DFT results

crystal	space group	case	functional	remark	surface formation energy [J m-2]
rhombohedral ZnInPSe	R3m	(01-15) face	r2SCAN+rVV10	may be polar	0.92
Y3Cu2	P4/mbm	(101) surface	r2SCAN	-	1.14
hexagonal BaGdZn2Ge2	P63/mmc	(10-12) face	r2SCAN	-	1.04
monoclinic YS2	P21/c	(112) face	r2SCAN	-	0.61